DFT results

- YbCdP₂O₇ in P1̄: r2SCAN mean Yb Bader volume 14.6 Å3, mean Cd Bader volume 14.8 Å3, mean P Bader volume 2.8 Å3, mean O Bader volume 14.2 Å3